First-principles data

Crystal; Case; Theory; Shortest bond length Al-Ni [Å]; Longest bond length Al-Ni [Å]; Shortest bond length Al-Al [Å]; Longest bond length Al-Al [Å]; Bond length Al-N (to the adsorbate) [Å]
NiAl(110) (clean surface); "surface Al atom (bonded to 6 Ni and 3 Al, and to N of the adsorbate; 0.1 Å above the adsorbate-free surface's top heavy atom) beside intact adsorbed benzotriazole, θ = 1.08 nm⁻²"; r2SCAN+rVV10; 2.41; 2.68; 2.81; 2.95; 2.01